Calculated properties

[HSEsol] LaNiSb [P6_3/mmc, no. 194], (11-20) surface plane, slab thickness = 4.4 Å (remark: doubtful: this k-mesh is coarse for a metal): electron affinity = 3.51 eV
[DFT-PBEsol] CaRhIrSn2 [P4/nmm, no. 129], (100) surface plane, slab thickness = 8.8 Å: density of states within about 0.2 eV of the Fermi level = 0.517 states/eV per atom
[hybrid DFT (HSE06)] CeRu2P2 [I4/mmm, no. 139]: density of states within about 0.2 eV of the Fermi level = 0.358 states/eV per atom
[DFT (LDA)] Ba3Zr2TaO9 [P-3m1, no. 164]: density of states within about 0.4 eV of the Fermi level = 0.183 states/eV per atom
[DFT-PBEsol] Ba4SiGeO8 [Pm, no. 6]: energy of mixing from Ba2SiO4 and Ba2GeO4 in the P21/m structure = 3.208 meV/atom
[MACE-MPA-0 (machine-learned potential)] IrB [P4/nmm], (100) surface, 8.5 Å film: surface energy = 2.18 J/m²
[r2SCAN+D3(BJ)-ATM] Sn5Te6 [C2/m]: volume = 32.3 Å³ per atom
[r2SCAN+rVV10] MnSb4Se7 [C2/m], neutral Sb vacancy (7-fold site), 36-atom cell (remark: not the ground state): net spin moment of the cell = 12 μB, largest spin moment on one atom = 4.250 μB
[HISS] UN [Fm-3m, no. 225]: net magnetic moment = 1.38 μB per atom
[PBEsol+DMFT] Ba2NiPtO6 [P3m1, no. 156]: largest lasting moment of a d shell in the paramagnet = 0.000 μB, largest instantaneous moment of a d shell = 1.189 μB
[HSE12s] SrCuSn2, slab cut parallel to the (001) plane, thickness t ≈ 9 Å: theoretical band gap = 0.00 eV
[hybrid DFT (HSE06)] zinc-blende InAs [F-43m], Sr substituting for In, 1 in 16: theoretical widest gap near the Fermi level = 0.409 eV, theoretical gap between filled and empty levels = 0.000 eV [lab value: undoped InAs (zinc blende, F-43m): band gap = 0.36 eV]
[hybrid DFT (HSE06)] LaPd4B [P6/mmm, no. 191], neutral V_Pd defect (6-fold site), 36-atom host supercell: density of states within about 0.4 eV of the Fermi level = 0.318 states/eV per atom
[PBEsol+D3] CsZn2BO3Cl2 [R32, no. 155]: mean electron effective mass = 0.48 electron masses
[HISS] ordered Sn0.5Ge0.5 [R3m, no. 160], neutral V_Ge defect (site 3 of 7), 42-atom host supercell: density of states within about 0.4 eV of the Fermi level = 0.149 states/eV per atom
[PET-MAD-S 1.6 (machine-learned potential)] LaRhAl11 [P-1, no. 2], neutral Rh_i defect, 26-atom cell, μi = μi(pure element): formation energy = -0.76 eV
[revPBE0] Sr3IrO6 [R-3, no. 148] (remark: not the ground state): theoretical widest gap near the Fermi level = 2.804 eV, theoretical gap between filled and empty levels = 2.804 eV, largest spin moment on one atom = 1.507 μB
[GAM] RbCaCO3F [P-6m2, no. 187] (remark: doubtful: it includes the strain energy of another functional's geometry): formation energy = -2.32 eV per atom
[HISS] TaWSe2Te2 [P3m1, no. 156]: density of states within about 0.4 eV of the Fermi level = 0.317 states/eV per atom
[DFT (r2SCAN)] SrRh4Si3 [P4/mmm, no. 123], neutral Sr_i defect, 32-atom host supercell: density of states within about 0.4 eV of the Fermi level = 0.395 states/eV per atom
[MS-PBEl] Ir3PtAl4 [P4/mmm, no. 123], (110) surface plane, slab thickness = 10.3 Å (remark: doubtful: it includes the strain energy of another functional's geometry): surface energy = 2.24 J/m²
[rVV10] Pt3TeS4Se [R3, no. 146], atomically thin sheet, thickness 1 layer (remark: doubtful): ionization potential = 5.59 eV
[r2SCAN+rVV10] TiMnIrZn [F-43m, no. 216], (110) surface plane, slab thickness = 8.5 Å (remark: doubtful): surface energy = 2.10 J/m²
[r2SCAN+SOC] Zr3RhGa5 [P-62m, no. 189]: density of states within about 0.2 eV of the Fermi level = 0.357 states/eV per atom